DFT results

Crystal; Space group; experiment; Functional; Result
NiCuNaF₆; P3̄1c; -; r2SCAN+U; "volumetric mass density 4.31 g/cm³; energy relative to competing phases 31 meV/atom"
BiBaLi; P6₃/mmc; -; PBE; "volumetric mass density 5.79 g/cm³; energy relative to competing phases -87 meV/atom; E_coh per atom 2.87 eV per atom"
MgLuBC₂; P4/nmm; -; r2SCAN; "volumetric mass density 5.61 g/cm³; energy relative to competing phases 121 meV/atom; E_coh per atom 5.76 eV per atom; electronic DOS g(EF) 0.02 per eV per atom"
SrLiTe₂; P4/nmm; -; PBE; "volumetric mass density 4.88 g/cm³; energy relative to competing phases 76 meV/atom; E_coh per atom 3.20 eV per atom; electronic DOS g(EF) 0.13 per eV per atom"
TmP₅; P2₁/m; -; r2SCAN; volumetric mass density 4.51 g/cm³
Co₂B; I4/mcm; density 8.05 g/cm³ (tetragonal); r2SCAN; "volumetric mass density 8.28 g/cm³; energy relative to competing phases 9 meV/atom; E_coh per atom 5.40 eV per atom; electronic DOS g(EF) 0.41 per eV per atom"
MgK₂Si₂O₆; I4̄2m; -; r2SCAN; "volumetric mass density 2.65 g/cm³; E_coh per atom 5.46 eV per atom"
Co₉Fe₄; R3̄m; -; PBE; "volumetric mass density 8.33 g/cm³; energy relative to competing phases 98 meV/atom; E_coh per atom 4.93 eV per atom; electronic DOS g(EF) 1.04 per eV per atom"
ZrMgGe; I4/mmm; -; PBE; "volumetric mass density 5.41 g/cm³; energy relative to competing phases 27 meV/atom; E_coh per atom 4.35 eV per atom; electronic DOS g(EF) 0.43 per eV per atom"
PdLi₃H₇; R3m; -; r2SCAN; volumetric mass density 2.39 g/cm³
CdCa₂Na; Fm3̄m; -; r2SCAN; "volumetric mass density 2.83 g/cm³; energy relative to competing phases 63 meV/atom; E_coh per atom 1.71 eV per atom; electronic DOS g(EF) 1.00 per eV per atom"
Ti2NbGa; F-43m; -; PBE; "volumetric mass density 6.38 g/cm³; energy relative to competing phases 211 meV/atom; E_coh per atom 5.16 eV per atom; electronic DOS g(EF) 0.94 per eV per atom"
In₂Os₈P; P4/mmm; -; r2SCAN; "volumetric mass density 17.59 g/cm³; energy relative to competing phases 700 meV/atom; E_coh per atom 6.05 eV per atom; electronic DOS g(EF) 0.90 per eV per atom"
YbBrF; P4/nmm; -; r2SCAN; "volumetric mass density 7.36 g/cm³; energy relative to competing phases -48 meV/atom; E_coh per atom 4.56 eV per atom"
B2 InY; Pm3̄m; -; r2SCAN; "volumetric mass density 6.39 g/cm³; energy relative to competing phases 17 meV/atom; E_coh per atom 3.86 eV per atom; electronic DOS g(EF) 0.46 per eV per atom"
Co₆MnSb; P6̄m2; -; r2SCAN; "volumetric mass density 8.97 g/cm³; energy relative to competing phases 258 meV/atom; E_coh per atom 4.09 eV per atom; electronic DOS g(EF) 0.73 per eV per atom"
V₂NaF₆; P312; -; PBE+U; volumetric mass density 3.16 g/cm³
TiBiKS₄; Pmma; -; r2SCAN+rVV10; "volumetric mass density 3.69 g/cm³; energy relative to competing phases 58 meV/atom; E_coh per atom 4.09 eV per atom"
InBiS₃; Pnma; -; PBE; "volumetric mass density 5.51 g/cm³; energy relative to competing phases -2 meV/atom; E_coh per atom 3.27 eV per atom"
TiZnNa₂O₄; P1; -; r2SCAN; "volumetric mass density 3.35 g/cm³; energy relative to competing phases 22 meV/atom; E_coh per atom 4.84 eV per atom"
Ag₃NaKF₅; I4mm; -; r2SCAN+U; volumetric mass density 5.27 g/cm³
Ta₂LuO₅N; C2; -; PBE; "volumetric mass density 9.56 g/cm³; energy relative to competing phases 120 meV/atom; E_coh per atom 7.25 eV per atom"
Ga₂IrLa; Cmcm; -; r2SCAN; "volumetric mass density 9.58 g/cm³; energy relative to competing phases 45 meV/atom; E_coh per atom 4.97 eV per atom; electronic DOS g(EF) 0.69 per eV per atom"
MnCs₂S₄; Iba2; -; r2SCAN; "volumetric mass density 3.42 g/cm³; energy relative to competing phases 87 meV/atom; E_coh per atom 3.32 eV per atom"
AgCa₂; Pnma; -; r2SCAN; "volumetric mass density 3.42 g/cm³; energy relative to competing phases 11 meV/atom; E_coh per atom 2.57 eV per atom; electronic DOS g(EF) 0.70 per eV per atom"
SnCsI₂Br; Pnma; -; r2SCAN+rVV10; "volumetric mass density 4.51 g/cm³; energy relative to competing phases 12 meV/atom; E_coh per atom 2.88 eV per atom"
BaFeAs2; P21/m; -; PBE; "volumetric mass density 5.94 g/cm³; energy relative to competing phases 51 meV/atom; E_coh per atom 3.81 eV per atom; electronic DOS g(EF) 0.19 per eV per atom"
TiUO₄; C2/c; -; r2SCAN; "volumetric mass density 8.00 g/cm³; energy relative to competing phases 56 meV/atom; E_coh per atom 7.04 eV per atom"
PbMn₂V₂O₁₀H₂; C2/m; -; r2SCAN+rVV10; "volumetric mass density 4.93 g/cm³; energy relative to competing phases -4 meV/atom; E_coh per atom 5.20 eV per atom"
B2 TiRu; Pm-3m; -; r2SCAN; "volumetric mass density 8.58 g/cm³; E_coh per atom 6.33 eV per atom; electronic DOS g(EF) 0.23 per eV per atom"
TiMnSe₂; P3̄m1; -; r2SCAN; "volumetric mass density 5.57 g/cm³; energy relative to competing phases 39 meV/atom; E_coh per atom 4.31 eV per atom"
GeBrF3; Cmc21; -; rev-vdW-DF2; "volumetric mass density 3.20 g/cm³; energy relative to competing phases 4 meV/atom"